DFT results

At the r²SCAN with HSE06 band edges level, an oxygen monovacancy (V_O) in InGaO₃ [R3̄] shows an unpaired electron count at charge +2 of 0.00, an unpaired electron count at charge +1 of 1 and an unpaired electron count at charge 0 of 0.00.
At the HSE06 level, the (110) surface of RbPSe6 [Pca21] (ending in RbSe over 2 Se, from the bulk band edges) shows an electron affinity (EA) of 3.01 eV.
At the r²SCAN with HSE06 band edges level, Sn vacancy in CaSnO3 [Pnma] (in the growth that favours it most) shows a formation energy at the VBM for charge state +4 of 1.33 eV, a formation energy at the VBM for charge state +3 of 2.65 eV, a formation energy at the VBM for charge state 0 of 7.09 eV, a formation energy at the VBM for charge state -3 of 13.30 eV and a formation energy at the VBM for charge state -4 of 15.81 eV.
At the r2SCAN level, the Ag₂Au₃Ga₂(311̄) surface [C2/m] (top layer AuGa, then Ag) shows an isotropic surface stress f (tensile positive) of 2.2 N/m.
According to r2SCAN, the Cu₃POSe₃(110) surface [Cm] (top layer a half-occupied layer of Se, then CuSe, from the bulk band edges) has an ionization energy of 5.16 eV.
According to r2SCAN, a chemically disordered alloy of GaP₀.₂₅₅As₀.₇₄₅ [F4̄3m] has an alloy mixing energy E_mix of 4.6 meV per atom, a symmetric Margules parameter W of 0.049 eV per shared site, a ρ of 5.02 g/cc and a relative volume deviation from Vegard's law of -0.1 %.
According to HSE06, interstitial H in NaZnP [P4/nmm] has a (1+/1-) level relative to the valence band maximum of 0.99 eV and a (1+/1-) level's depth below the conduction band minimum of 0.78 eV.
According to r2SCAN, a chemically disordered alloy of CoIrAl₉ [P2₁/c] has an alloy mixing energy E_mix of 4.8 meV per atom, a symmetric Margules parameter W of 0.106 eV per shared site, a ρ of 4.84 g/cc and a relative volume deviation from Vegard's law of 0.1 %.
At the r²SCAN with HSE06 band edges level, a tantalum self-interstitial (Taᵢ) in ScTaO₄ [Pnc2] shows a (2+/1+) level relative to the valence band maximum of 4.17 eV, a (2+/1+) level's depth below the conduction band minimum of 1.07 eV, a (1+/0) level relative to the valence band maximum of 4.33 eV, a (1+/0) level's depth below the conduction band minimum of 0.92 eV, a (0/1-) level relative to the valence band maximum of 4.60 eV and a (0/1-) level's depth below the conduction band minimum of 0.64 eV.
At the r2SCAN level, the Y₆S₅(131) surface [C2/m] (top layer Y₆S₅, then Y₆S₅) shows a vertical relaxation of surface sulfur (negative towards the centre of the slab) of 0.19 Å.
At the r2SCAN level, the shandite Ni₃Pb₂S₂(0001) surface (top layer a half-occupied layer of Pb, then S) shows an isotropic surface stress f (tensile positive) of 1.1 N/m.
At the r²SCAN with HSE06 band edges level, substitutional vanadium on the cadmium site in Cd₄BeS₅ [I4̄] (growth conditions giving the lowest defect formation energy) shows a formation energy at the VBM for charge state +3 of -0.80 eV, a formation energy at the VBM for charge state +2 of -0.91 eV, a formation energy at the VBM for charge state +1 of -0.69 eV, a formation energy at the VBM for charge state 0 of 1.20 eV and a formation energy at the VBM for charge state -1 of 4.65 eV.
At the r²SCAN+rVV10 with HSE06 band edges level, an iodine monovacancy (V_I) in C₁₀H₁₄Cu₂I₂N₄Se₂ [P2₁/c] shows a (1+/0) level relative to the valence band maximum of 2.00 eV, a (1+/0) level's depth below the conduction band minimum of 1.55 eV, a (0/1-) level relative to the valence band maximum of 2.48 eV and a (0/1-) level's depth below the conduction band minimum of 1.07 eV.
At the HSE06 level, the CdZn₃S₄(210) surface [P4̄3m] (top layer Cd (out of CdZn), then S, a half-occupied layer of Zn and S, from the bulk band edges) shows an electron affinity (EA) of 3.10 eV.
According to r2SCAN, the Zr₃Au₂Al(111) surface [Fd3̄m] (top layer Au, then 3 Zr) has a work function φ of 4.22 eV.
According to r2SCAN, the La₅Pb₃(101̄1) surface [P6₃/mcm] (top layer La, then Pb) has a vertical relaxation of surface lanthanum (negative towards the centre of the slab) of -0.28 Å.
At the r²SCAN+rVV10 level, the RbFeS₂(001) surface [Immm] (top layer Rb, then S) shows a vertical relaxation of surface rubidium (negative towards the centre of the slab) of -0.20 Å.
According to HSE06, the LaSc(PO₄)₂(101̄2) surface [P3̄m1] (top layer O, then PO₃, from the bulk band edges) has an electron affinity (EA) of 2.57 eV.
At the r2SCAN level, the (010) surface of VO2(M1) [P21/c] (ending in O over V) shows a vertical relaxation of surface oxygen (negative towards the centre of the slab) of 0.07 Å.
According to r2SCAN, the MgZnS₂(110) surface [Pna2₁] (top layer MgS, then MgS, from the bulk band edges) has an electron affinity (EA) of 2.74 eV.
According to r2SCAN, a neutral lanthanum monovacancy (V_La) in La₂Au₄Ga₃Al [P4̄m2] (La-rich conditions) has an energy of formation of 4.25 eV.
According to r²SCAN+rVV10, GeSiSe3 [P-31m] has a theoretical 1L band gap of 0.00 eV.
According to r2SCAN, an isolated Cu solute atom in ZrTi₇N₈ [Fm3̄m] (remark: it replaces Zr) has a solution energy at the solubility limit of 1.16 eV and a solute relaxation volume of -4.7 Å³ per solute atom.
According to r²SCAN+rVV10, the BaMg₂Se₃(001) surface [Immm] (top layer Mg, then Se and, on the other side, top layer BaSe, then Mg) has an average surface energy of the two slab faces of 0.60 J/m2 and a mean direction-averaged surface stress (tensile positive) of 1.0 N/m.